DFT results

At the r2SCAN level, AuMoV<sub>2</sub> (P4/nmm, #129) shows a cell volume per atom of 14.9 Å³ per atom. At the r2SCAN level, GaZr<sub>2</sub>C (R3m, #160) shows a cell volume per atom of 17.0 Å³ per atom.